Simulation summary

Compound  Symmetry  Case  Method  Remark  a_iso(⁹¹Zr) [MHz]
monoclinic zirconium dioxide  -  Tc_Zr defect, charge 0, spin 3/2, about C1 symmetry, nucleus: Zr with 7 O at 2.05 to 2.26 Å, 3.19 Å from the atom with the most spin  r2SCAN on HSE06 geometries  hardly checked against measurements for such a metal; the isotropic part is numerically unsure by about 3 MHz; the isotropic part lacks core polarization; in a test radical the isotropic part was over 25% off the all-electron value  -6.08
wurtzite AlN  P63mc  Be on Al's site next to Zr on Al's site, charge +1, spin 1/2, about C1 symmetry, nucleus: Zr with 5 N at 2.02 to 2.90 Å, part of the defect, 3.79 Å from the atom with the most spin  HSE  the isotropic part is numerically unsure by about 3 MHz; the isotropic part lacks core polarization  0.30